First-principles data

r2SCAN meta-GGA run on tetragonal La4Ni3O8 (I4/mmm) finished: spin polarisation near the Fermi level = -31.04 %, largest spin moment on one atom = 0.740 μB
DFT-LDA run on tetragonal Y5CuTe4 (I4/m) (remark: doubtful: it includes the strain energy of another functional's geometry) finished: energy of formation = -1.17 eV per atom
sX-LDA run on trigonal SrCa2O3 (P-3m1), (10-10) face, 9.0 Å thin film finished: calculated smallest direct gap = 1.417 eV
BEEF-vdW run on monoclinic ordered Ag2Te0.5Se0.5S2 (Cm) finished: calculated band gap = 0.00 eV